Calculated properties

rev-vdW-DF2 predicts that atomic N adsorbed on Ru(0001) precovered with 11.8 O per nm² (1.02 nm² cell) (remark: this method missed its lab check on clean surfaces) has a formation energy (against NH3(g) and H2(g)) of 1.09 eV and a change in adsorption energy from the clean surface (positive if weaker) of 1.46 eV.